ωB97X-D3(BJ) run on gaseous GeHFCl2⁺, doublet, cation of: dichlorofluorogermane finished: F–Ge–H angle = 118 °